At the LDA level, cubic Ir4 Zn1 Zr1 (F-43m) (at 3 gigapascals) shows a V/N of 15.7 Å^3/atom.